DFT results

B-for-Mo substitution in amorphous MoN (site-averaged) was studied in PBEsol on r²SCAN geometries (remark: not checked against measurements; a learned potential made the glass; other atoms move most in some hops; some hops don't start from their lowest state; the glass settled further at some sites; sites were chosen for an easy hop of the host's atom), where its Em (hop into adjacent Mo vacancy) equals 0.61 eV.
Within rev-vdW-DF2, the reaction Sc(MeCp)3* → Sc(MeCp)2* + (MeCp)* on Al/Sc-terminated Al3Sc(111) precovered with 2.0 (MeCp) per nm² (2.03 nm² surface supercell) (remark: this method missed its lab check on clean surfaces' barriers; the surface itself rearranges; the barrier may be too high, as the path starts above the reactants' lowest state; the layer rearranges into a higher form than its reference, and a lower one may exist; no saddle, and the path may rise further) is found to have a maximum energy along the proposed reaction path, relative to the adsorbed reactant of 0.47 eV.